Simulation summary

Q: What does DFT-PBE give for GaInS3 in R32?
A: The lowest zone-center optical phonon frequency (negative if imaginary) is 59.87 cm⁻¹.

Q: What does HSE06@PBE give for a two-dimensional structure of MoO8TeZr in P3m1 (1 monolayer)?
A: The computed lowest direct bandgap is 5.263 eV.

Task: estimate the DFT-PBEsol result for Ge3Sn in P3m1.
Answer: unit-cell edge length a 4.164 Å, c 13.69 Å, mass density 5.437 g/cm3, mean nearest-neighbour distance 2.524 Å and average distance from Sn to its 4 nearest neighbors 2.602 Å

Task: estimate the DFT-PBE result for a two-dimensional structure of Br3I3Na2Re.
Answer: highest spin magnetic moment among all atomic sites 2.321 μB

Q: What does DFT-PBE give for AuCu2Sn3 in Cm?
A: The density of states within about 0.4 eV of the Fermi energy is 0.380 states/eV per atom.

Q: What does PET-OMAD-S (machine-learned potential) give for a neutral In-on-As antisite defect (site 1 of 5) in As8Ga5In3 in Amm2 (pure-element reservoirs, 32-atom supercell)?
A: The defect formation energy is 2.0 eV.

Q: What does r2SCAN+rVV10 give for a neutral Sc monovacancy (site 3 of 4) in GaN3Sc2 in P3m1 (pure-element reservoirs, 36-atom supercell) (remark: doubtful: it includes the strain energy of another functional's geometry)?
A: The defect formation energy is 10.5 eV.

Q: What does PET-MAD-S 1.6 (machine-learned potential) give for a (001)-oriented triclinic ruthenium tetraphosphide surface (film thickness 11.7 Å)?
A: The specific surface energy is 1.5 J/m².